According to r2SCAN+rVV10, Im-3m Nb(100) on R-3c InF3(11-20) has a minimum interfacial distance of 2.06 Å and an interface dipole potential step ΔV of -2.98 eV.
According to r2SCAN+rVV10, the MnGa(001)/AlP(100) interface has a minimum interfacial distance of 2.44 Å.